Simulation summary

Formula & Space group & Functional & Remark & Result \\
\hline
copper(II) gallate & #65 & DFT-r2SCAN & the magnetic order is undecided & largest site-resolved magnetic moment 0.67 Bohr magnetons; magnetic polarization J 0.18 T; spin polarization ratio at the Fermi energy (absolute value) 86 %; magnetic energy difference ΔE = E$_{other}$ − E$_{FM}$ (lowest-energy other order) 4 meV per magnetic atom \\
Sr2OF2 & P3m1 & DFT-r2SCAN & - & theoretical VBM–CBM gap 4.4 eV \\